DFT results

formula; system; method; remark; result
silicon-rich hydrogenated amorphous silicon nitride (SiN:H) with 13% H (modelled as Si52N56H16); reaction Si-N + HF → Si-F + H-N of one molecule with one Si-N bond, at one 1.75 Å bond picked as typical, with the attacked Si bonded to 4 N, and the leaving N to 3 Si at angles of 118° and 127° to the bond; PBE0-D3(BJ) on r2SCAN+rVV10 geometries; "barely checked against measurements; the glass is a bond-switching model; probably about 0.2 eV too low, to judge by coupled cluster on molecules; the attacked bond doesn't fully break; a higher saddle may lie on the way"; "saddle-point energy (isolated molecule + pristine glass taken as zero) 1.09 eV; barrier to reaction from the molecule's energetically most favourable state beside the bond 1.65 eV"
amorphous HfO2 surface with an OH density of 6.7 nm⁻²; "reaction O-H* + Hf(NMe2)4 → O-Hf(NMe2)3* + HNMe2 (Hf(NMe2)4 = tetrakis(dimethylamido)hafnium) at a full inhibitor layer of 1,2,4-triazole (bound by triazole + OH* → C2H2N3* + H2O; 4.2 per nm²), less one molecule per cell,, in-plane cell area 1.19 nm²"; optB88-vdW//r2SCAN+rVV10; "not checked against measurements; one patch of a glass that a learned potential made; the top may be a constrained point on the way into the layer"; "apparent barrier (transition state vs. separated reactants) -0.84 eV; shift of the transition-state energy by the inhibitor, inhibited less uninhibited surface, each at its best site 1.18 eV"
bare Ru(0001); "reaction Ru(cymene)(chd) → C16H21Ru* + H* (by C-H scission; Ru(cymene)(chd) = (1,3-cyclohexadiene)(p-cymene)ruthenium) at a full inhibitor layer of acetylacetone (enol) (bound by Hacac → C5H7O2* + ½ H2; 2.5 per nm²), 1.57 nm² cell"; optB88-vdW//r2SCAN+rVV10; "not checked against measurements; the inhibitors move aside, over an unknown barrier"; "apparent barrier (transition state vs. separated reactants) 0.85 eV; activation barrier relative to the adsorbed state 2.08 eV; shift of the transition-state energy by the inhibitor, inhibited less uninhibited surface, each at its best site 2.59 eV"
bare (0001) face of cobalt; "reaction CoCp2 → C10H9Co* + H* (by C-H scission; CoCp2 = bis(cyclopentadienyl)cobalt) at a full inhibitor layer of (dimethylamino)trimethylsilane (bound by SiMe3(NMe2) → SiC5H14N* + ½ H2; 2.0 per nm²), in-plane cell area 1.47 nm²"; optB88-vdW//r2SCAN+rVV10; "not checked against measurements; the inhibitors move aside, over an unknown barrier"; "apparent barrier (transition state vs. separated reactants) -0.44 eV; shift of the transition-state energy by the inhibitor, inhibited less uninhibited surface, each at its best site 0.58 eV"
a-SiC:H with 42 at.% H (modeled as Si40C44H60); reaction Si-CH3 + H2O → Si-OH + CH4 of one molecule with one Si-CH3 bond, at one 1.85 Å bond chosen for a low-lying TS, where the attacked Si has 4 C neighbors and the leaving C has 3 H and 1 Si, at 105°, 111° and 116° to the bond; PBE0-D3(BJ) on r2SCAN+rVV10 geometries; "barely checked against measurements; the glass is a bond-switching model; probably about 0.2 eV too low, to judge by coupled cluster on molecules"; "saddle-point energy (isolated molecule + pristine glass taken as zero) 1.75 eV; barrier to reaction from the molecule's energetically most favourable state beside the bond 2.20 eV"
bare (110) face of tungsten; "reaction [CH3S]* + HfCl4 → Cl* + [CH3S]HfCl3 at a full inhibitor layer of methanethiol (bound by MeSH → CH3S* + ½ H2; 8.1 per nm²), less one molecule per cell,, in-plane cell area 1.48 nm²"; optB88-vdW//r2SCAN+rVV10; "not checked against measurements; a lower path may exist; the reference layer relaxed to a lower form"; "apparent barrier (transition state vs. separated reactants) 0.82 eV; activation barrier relative to the adsorbed state 1.35 eV"
bare TiN(100) surface; "reaction RuCp2 → C10H9Ru* + H* (by C-H scission, on the surface's metal atoms; RuCp2 = bis(cyclopentadienyl)ruthenium) at a full inhibitor layer of bis(dimethylamino)dimethylsilane (bound by SiMe2(NMe2)2 → SiC4H12N* + C2H6N*; 1.1 per nm²), in-plane cell area 1.78 nm²"; rev-vdW-DF2//r2SCAN+rVV10; not checked against measurements; "apparent barrier (transition state vs. separated reactants) 1.42 eV; shift of the transition-state energy by the inhibitor, inhibited less uninhibited surface, each at its best site 0.59 eV; reaction energy from the separated reactants to the adsorbed products 0.56 eV"
amorphous SiO2 with 4.1 OH per nm²; "reaction O-H* + TiCl4 → O-TiCl3* + HCl at a full inhibitor layer of bis(dimethylamino)dimethylsilane (bound by SiMe2(NMe2)2 + H* → SiC4H12N* + C2H7N; 2.1 per nm²), 1.45 nm² cell"; optB88-vdW//r2SCAN+rVV10; "not checked against measurements; one patch of a glass that a learned potential made; the slab has a lower form"; "apparent barrier (transition state vs. separated reactants) -0.10 eV; activation barrier relative to the adsorbed state 0.54 eV; reaction energy from the separated reactants to the adsorbed products -0.33 eV; ΔEr for non-interacting reactants going to non-interacting products -0.19 eV"
borophosphosilicate glass (Si28B6P4O75, B:P:Si = 3:2:14); reaction B-O + H2 → B-H + H-O of one molecule with one B-O bond, single site picked for low TS energy, d(B–O) = 1.35 Å, attacked B coordination 3 O, leaving O coordination 1 B + 1 Si, ∠B–O–Si = 134°; r2SCAN+rVV10; "barely checked against measurements; the glass is a bond-switching model; probably about 0.2 eV too low, to judge by coupled cluster on molecules; the highest of 2 saddles; the attacked bond doesn't fully break"; "saddle-point energy (isolated molecule + pristine glass taken as zero) 0.85 eV; barrier to reaction from the molecule's energetically most favourable state beside the bond 0.72 eV"
amorphous Al2O3 with 7.2 OH per nm²; "reaction Ru(tmm)(CO)3 → Ru(tmm)(CO)2* + CO (Ru(tmm)(CO)3 = tricarbonyl(trimethylenemethane)ruthenium) at a full inhibitor layer of acetic acid (bound by AcOH + OH* → C2H3O2* + H2O; 5.4 per nm²), 1.11 nm² cell"; r2SCAN+rVV10; "not checked against measurements; a higher saddle may lie on the way; a surface atom is drawn up, over an unknown barrier; an unconfirmed saddle; one patch of a glass that a learned potential made; the reference layer relaxed to a lower form; the slab has a lower form"; "apparent barrier (transition state vs. separated reactants) 2.51 eV; activation barrier relative to the adsorbed state 3.06 eV; shift of the transition-state energy by the inhibitor, inhibited less uninhibited surface, each at its best site 1.72 eV"
amorphous Ta2O5; reaction Ta-O + H2 → Ta-H + H-O of one molecule with one Ta-O bond, at one 2.05 Å bond picked as typical, with the attacked Ta bonded to 6 O, and the leaving O to 3 Ta at angles of 108° and 124° to the bond; rev-vdW-DF2 on r2SCAN+rVV10 geometries; "barely checked against measurements; a learned potential made the glass; probably about 0.2 eV too low, to judge by coupled cluster on molecules; the search is unsure in glasses with a metal; reducing the cations instead may be far more favourable; the attacked bond doesn't fully break; a higher saddle may lie on the way"; "saddle-point energy (isolated molecule + pristine glass taken as zero) 1.93 eV; barrier to reaction from the molecule's energetically most favourable state beside the bond 1.33 eV"
amorphous TiO2 surface with an OH density of 4.1 nm⁻²; "reaction O-[C4H12NSi]* + TiCl4 → O-TiCl3* + [C4H12NSi]Cl* at a full inhibitor layer of bis(dimethylamino)dimethylsilane (bound by SiMe2(NMe2)2 + H* → SiC4H12N* + C2H7N; 2.0 per nm²), less one molecule per cell,, in-plane cell area 1.46 nm²"; optB88-vdW//r2SCAN+rVV10; "not checked against measurements; one patch of a glass that a learned potential made"; "apparent barrier (transition state vs. separated reactants) -0.09 eV; activation barrier relative to the adsorbed state 0.99 eV; reaction energy from the separated reactants to the adsorbed products -0.92 eV"
amorphous InGaZnO4 surface with an OH density of 6.9 nm⁻²; "reaction HfCl4 → HfCl3* + Cl* at a full inhibitor layer of butanethiol (bound by BuSH + OH* → C4H9S* + H2O; 5.2 per nm²), less one molecule per cell,, in-plane cell area 1.16 nm²"; rev-vdW-DF2//r2SCAN+rVV10; "not checked against measurements; from a constrained structure, not a true saddle; one patch of a glass that a learned potential made; the slab has a lower form; the top may be a constrained point on the way into the layer"; "apparent barrier (transition state vs. separated reactants) -0.18 eV; shift of the transition-state energy by the inhibitor, inhibited less uninhibited surface, each at its best site 1.33 eV"
bare (111) face of copper; "reaction [C6H6N]* + Hf(OiPr)4 → OiPr* + [C6H6N]Hf(OiPr)3 (Hf(OiPr)4 = tetraisopropoxohafnium) at a full inhibitor layer of aniline (bound by aniline → C6H6N* + ½ H2; 5.4 per nm²), less one molecule per cell,, in-plane cell area 1.48 nm²"; rev-vdW-DF2//r2SCAN+rVV10; "not checked against measurements; a surface atom is drawn up, over an unknown barrier; an inhibitor lifts off the surface, over an unknown barrier; from a constrained structure, not a true saddle"; "apparent barrier (transition state vs. separated reactants) 2.06 eV; activation barrier relative to the adsorbed state 2.85 eV"
amorphous Si3N4 with 4.3 NH2 and 4.3 NH per nm²; "reaction N-H* + Ru(EtCp)2 → N-Ru(EtCp)* + EtCpH (Ru(EtCp)2 = bis(ethylcyclopentadienyl)ruthenium) at a full inhibitor layer of acetic acid (bound by AcOH + NH2* → C2H3O2* + NH3; 4.3 per nm²), less one molecule per cell,, 1.16 nm² cell"; r2SCAN+rVV10; "not checked against measurements; a spectator ligand has slipped on or left its metal; an unconfirmed saddle; its edge-sharing tetrahedra may be unusually reactive; one patch of a glass that a learned potential made; the slab has a lower form"; "apparent barrier (transition state vs. separated reactants) 2.22 eV; activation barrier relative to the adsorbed state 3.19 eV; shift of the transition-state energy by the inhibitor, inhibited less uninhibited surface, each at its best site 0.60 eV"
hydroxylated monoclinic ZrO2 (-111) surface with a bridging OH density of 4.5 nm⁻²; "reaction [C4H10O3P]H* + HfCl4 → [C4H10O3P]HfCl3* + HCl at a full inhibitor layer of butylphosphonic acid (bound by BuPO3H2 + OH* → PC4H10O3* + H2O; 4.5 per nm²), in-plane cell area 1.33 nm²"; rev-vdW-DF2//r2SCAN+rVV10; "not checked against measurements; an unconfirmed saddle; the reference layer relaxed to a lower form"; "apparent barrier (transition state vs. separated reactants) 0.37 eV; activation barrier relative to the adsorbed state 1.33 eV"
GeO2 in the amorphous state; reaction Ge-O + H2 → Ge-H + H-O of one molecule with one Ge-O bond, single site chosen for a low-energy TS and product: bond length 1.77 Å, Ge under attack bound to 4 O, departing O bound to 2 Ge with a bond angle of 114°; PBE0-D3(BJ) on r2SCAN+rVV10 geometries; "barely checked against measurements; a learned potential made the glass; probably about 0.2 eV too low, to judge by coupled cluster on molecules; reducing the cations instead may be far more favourable"; "saddle-point energy (isolated molecule + pristine glass taken as zero) 1.44 eV; barrier to reaction from the molecule's energetically most favourable state beside the bond 1.26 eV"
bare (110) face of molybdenum; "reaction MoCl5 → MoCl4* + Cl* at a full inhibitor layer of acetylacetone (enol) (bound by Hacac → C5H7O2* + ½ H2; 3.3 per nm²), less one molecule per cell,, in-plane cell area 1.54 nm²"; r2SCAN+rVV10; "not checked against measurements; an unconfirmed saddle"; "apparent barrier (transition state vs. separated reactants) -3.26 eV; activation barrier relative to the adsorbed state 0.50 eV"
Y2Si2O7 in the amorphous state; reaction Si-O + H2O → Si-OH + H-O of one molecule with one Si-O bond, scission of one typical 1.66 Å bond, first shell of attacked Si: 4 O, of departing O: 1 Si + 2 Y, O-centered angles involving this bond 99° and 126°; rev-vdW-DF2 on r2SCAN+rVV10 geometries; "barely checked against measurements; a learned potential made the glass; other bonds change too; probably about 0.2 eV too low, to judge by coupled cluster on molecules; the search is unsure in glasses with a metal; a higher saddle may lie on the way"; saddle-point energy (isolated molecule + pristine glass taken as zero) 1.29 eV
SiO2 (amorphous, Si:OH = 6:1, model formula Si36O75H6); reaction Si-OH + NH3 → Si-NH2 + H2O of one molecule with one Si-OH bond, single typical site, bond length 1.61 Å, target Si coordination: 4 O, leaving O coordination: 1 H and 1 Si, angle to the bond at O: 125°; PBE0-D3(BJ) on r2SCAN+rVV10 geometries; "barely checked against measurements; the glass is a bond-switching model; probably about 0.2 eV too low, to judge by coupled cluster on molecules"; "saddle-point energy (isolated molecule + pristine glass taken as zero) 1.27 eV; barrier to reaction from the molecule's energetically most favourable state beside the bond 1.38 eV"
Cu2O(100) with 5.6 bridging OH per 100 Å² (model for the native oxide on copper); "reaction Ru(tmm)(CO)3 → Ru(tmm)(CO)2* + CO (Ru(tmm)(CO)3 = tricarbonyl(trimethylenemethane)ruthenium) at a full inhibitor layer of aniline (bound by aniline + OH* → C6H6N* + H2O; 4.2 per nm²), less one molecule per cell,, in-plane cell area 1.43 nm²"; r2SCAN+rVV10; "not checked against measurements; from a constrained structure, not a true saddle"; "apparent barrier (transition state vs. separated reactants) 1.03 eV; activation barrier relative to the adsorbed state 1.70 eV; shift of the transition-state energy by the inhibitor, inhibited less uninhibited surface, each at its best site 0.56 eV"
hydrogenated amorphous silicon carbonitride (SiCN:H) with 39% H (modelled as Si36N22C28H54); reaction Si-C + NH3 → Si-NH2 + H-C of one molecule with one Si-C bond, lowest found in a search over such bonds; r2SCAN+rVV10; "barely checked against measurements; the glass is a bond-switching model; probably about 0.2 eV too low, to judge by coupled cluster on molecules"; saddle-point energy (isolated molecule + pristine glass taken as zero) 0.50 eV
Hf2Si2O5N2 in the amorphous state; reaction Hf-O + H2O → Hf-OH + H-O of one molecule with one Hf-O bond, 3 typical bonds, averaged; PBE0-D3(BJ) on r2SCAN+rVV10 geometries; "barely checked against measurements; a learned potential made the glass; probably about 0.2 eV too low, to judge by coupled cluster on molecules; the search is unsure in glasses with a metal; many such bonds gave no path; at some sites the attacked bond doesn't fully break; a higher saddle may lie on the way; at some sites a higher saddle may lie on the way"; saddle-point energy (isolated molecule + pristine glass taken as zero) 1.09 eV
fluorinated silicate glass (SiOF) containing 7 at.% F (Si36F8O68 cell); reaction Si-O + HF → Si-F + H-O of one molecule with one Si-O bond, 3 typical bonds, averaged; rev-vdW-DF2 on r2SCAN+rVV10 geometries; "barely checked against measurements; the glass is a bond-switching model; probably about 0.2 eV too low, to judge by coupled cluster on molecules"; "saddle-point energy (isolated molecule + pristine glass taken as zero) 1.03 eV; barrier to reaction from the molecule's energetically most favourable state beside the bond 1.19 eV"